| Formula | Case | Functional | Remark | Result |
|---|---|---|---|---|
| a-SiO2 (4.1 OH/nm²) | N atom (in C8H25MoN4; bonded to 2 C and Mo; one of 3 alike) of reacted Mo(NMe2)4 (turned into C8H25MoN4 (with H from the slab, on O)), coverage 0.69 × 10¹⁴ cm⁻² | HSE06 ΔSCF on r2SCAN+rVV10 geometries | its lab check passed, but had no case like this; one small patch, and a learned potential made the glass; the surface is metastable, as it has a lower form; other products may be lower | N 1s XPS peak position on a binding-energy scale zeroed at the adsorbate-free surface's vacuum level and calibrated with one measured line 402.97 eV |
| β-Si3N4(0001) surface with 6.0 NH2 and 6.0 NH groups per nm² | surface N atom (bonded to 2 H and Si, and to Si of the adsorbate; donating an H bond to N; level with the adsorbate-free surface's top heavy atom) beside intact adsorbed SiCl2, coverage 0.67 × 10¹⁴ cm⁻² | r2SCAN ΔSCF on r2SCAN+rVV10 geometries | its lab check passed, but had no case like this; at best metastable, as a reacted form is lower | N 1s XPS peak position on a binding-energy scale zeroed at the adsorbate-free surface's vacuum level and calibrated with one measured line 402.98 eV; ΔEB(N 1s) relative to the substrate line 2.56 eV; N 1s BE shift from the substrate line (initial-state part only) 2.05 eV; final-state term of ΔEB(N 1s) relative to the substrate peak 0.51 eV |
| hydroxylated (-111) surface of monoclinic HfO2 with 2.3 terminal and 2.3 bridging OH groups per nm² | N atom (in C10H24MoN3; bonded to 2 C and Mo, and to Hf of the surface) of the adsorbed product of the step O-H* + Mo(NtBu)2(NMe2)2 → O-Mo(NtBu)2(NMe2)* + HNMe2, coverage 0.76 × 10¹⁴ cm⁻² | PBEsol ΔSCF on r2SCAN+rVV10 geometries | its lab check passed, but had no case like this; the product may have lower forms | N 1s XPS peak position on a binding-energy scale zeroed at the adsorbate-free surface's vacuum level and calibrated with one measured line 403.45 eV |
| clean Ru(0001) surface | N atom (in C8H20N2Si; bonded to 2 C and Si) of reacted SiH2(NEt2)2 (split into C8H20N2Si (on Ru) and 2 × H (on Ru)), coverage 0.63 × 10¹⁴ cm⁻² | RPBE ΔSCF on r2SCAN+rVV10 geometries | its lab check passed, but had no case like this; other products may be lower | Fermi-referenced N 1s XPS binding energy calibrated to a single measured peak 398.10 eV |